First-principles data

## BHCl adsorbed on Ir(111)
rev-vdW-DF2 results
shortest bond from adsorbate B to surface Ir: 2.15 Å
shortest bond from adsorbate Cl to surface Ir: 2.43 Å
B-H bond length within the adsorbate: 1.20 Å
B-Cl bond length within the adsorbate: 1.94 Å